delafossite PdCoO2 (R-3m); PBE (remark: doubtful: it includes the strain energy of another functional's geometry); formation energy per atom: -0.79 eV/atom
trigonal YScAlN3 (P3m1); PBEsol; formation energy per atom: -1.63 eV/atom
rhombohedral AuInSn (R-3m); r2SCAN; formation energy per atom: -0.19 eV/atom
monoclinic Ag2As2S3Te2Se (Cm); PET-OMat-S (machine-learned potential); formation energy per atom: 0.03 eV/atom
orthorhombic ScBi3O4S2 (Amm2); MACE-MPA-0 (machine-learned potential); formation energy per atom: -1.53 eV/atom
orthorhombic Ag2GeS3 (Cmc21); PBEsol+D3(BJ) (remark: doubtful: it includes the strain energy of another functional's geometry); formation energy per atom: -0.26 eV/atom [observed: formation enthalpy = -198 kJ/mol (298 K, EMF)]
hexagonal diplatinum silicide; PBEsol; formation energy per atom: -0.67 eV/atom [observed: Pt2Si (I4/mmm): formation enthalpy = -213 kJ/mol (298 K)]
Ba2ScCAs (P-6m2); PBE; formation energy per atom: -0.07 eV/atom
SnCuO2 (P4mm); MACE-MPA-0 (machine-learned potential) (remark: doubtful: it includes the strain energy of another functional's geometry); formation energy per atom: -0.95 eV/atom
β-AgMgSb (P4/nmm); PBE; formation energy per atom: -0.14 eV/atom
B11 ZrAg (P4/nmm); LDA (remark: doubtful: it includes the strain energy of another functional's geometry); formation energy per atom: -0.16 eV/atom
orthorhombic ordered In0.5Ga0.5N (Pmc21); revPBE (remark: doubtful: it includes the strain energy of another functional's geometry); formation energy per atom: -0.13 eV/atom
trigonal Fe2NiAl3 (P-3m1); PBEsol; formation energy per atom: -0.49 eV/atom
cubic dipotassium hexachlorotungstate (K2WCl6) (Fm-3m); PET-MAD-S 1.6 (machine-learned potential); formation energy per atom: -1.57 eV/atom [observed: formation enthalpy = -1359 kJ/mol, or -1.565 eV/atom (298 K, combustion calorimetry)]
Pb3SeTe2 (P-3m1); PET-OMat-S (machine-learned potential); formation energy per atom: -0.46 eV/atom
orthorhombic SrCaZnN2 (Cmcm); PW91 (remark: doubtful: it includes the strain energy of another functional's geometry); formation energy per atom: -0.63 eV/atom
orthorhombic GaAl5As3P3 (Pmm2); PET-OMat-S (machine-learned potential); formation energy per atom: -0.52 eV/atom
orthorhombic Ag2PdSn (Pmmn); LDA (remark: doubtful: it includes the strain energy of another functional's geometry); formation energy per atom: -0.18 eV/atom
CoNi2Si6 (Immm); LDA (remark: doubtful: it includes the strain energy of another functional's geometry); formation energy per atom: -0.52 eV/atom
rocksalt calcium monosulfide; r2SCAN (remark: doubtful: it includes the strain energy of another functional's geometry); formation energy per atom: -2.45 eV/atom [observed: formation enthalpy = -482 kJ/mol, or -2.5 eV/atom (cubic)]
trigonal Sr3TaNb2O9 (P-3m1); PBEsol; formation energy per atom: -2.95 eV/atom
MgInGaSnN4 (Pm); MACE-MPA-0 (machine-learned potential); formation energy per atom: -0.29 eV/atom
orthorhombic IrNiSi2 (Pmn21); LDA; formation energy per atom: -0.67 eV/atom
orthorhombic PdNiSi2 (Pmc21); r2SCAN; formation energy per atom: -0.48 eV/atom